[PBE+D3(BJ)] ordered CdSe₀.₅Te₀.₅ in #160: calculated bandgap energy = 0.2 eV
[DFT (PBE)] spinel tricobalt tetrasulfide, shear strain of +1.2% between the [110] and [001] directions: calculated bandgap energy = 0.0 eV
[DFT-LDA] AlAsIn₂Sb₂ in #156, P = 6 GPa: calculated bandgap energy = 0.0 eV
[PBE+D3(BJ)] BiVC2 in P63mc, +2.4% biaxial strain in the (0001) plane: calculated bandgap energy = 0.0 eV
[hybrid DFT (HSE06)] ordered Mg₀.₅Hg₁.₅PbS₃ in #123: calculated bandgap energy = 0.0 eV
[DFT (PBEsol)] SrLaCuO4 in I4mm: calculated bandgap energy = 0.0 eV
[hybrid DFT (HSE06)] CaPbCl4 in P4/nmm: calculated bandgap energy = 4.2 eV
[DFT (PBEsol)] wolframite-type scandium tantalate, (001)-plane biaxial strain: -4.5%: calculated bandgap energy = 4.0 eV